Computed values

MgHg$_4$STe$_4$ (I-4m2, #119)
functional: r²SCAN
remark: without LO-TO splitting
maximum zone-center phonon frequency (no LO-TO splitting): 271 cm^-1

Ga$_4$Al$_3$As$_7$ (P1, #1)
functional: SevenNet-0+D3(BJ) (machine-learned potential)
remark: without LO-TO splitting
maximum zone-center phonon frequency (no LO-TO splitting): 323 cm^-1